Simulation summary

r²SCAN gives TaMnIr<sub>2</sub> in #123 a cell length a of 4.054 angstrom and a unit-cell edge length c of 3.629 angstrom.
r²SCAN predicts that layered perovskite distrontium ruthenate in #139 has a cell length a of 3.851 angstrom and a unit-cell edge length c of 12.80 angstrom. In the lab, it shows a = 3.871, c = 12.702 Å (K2NiF4 type).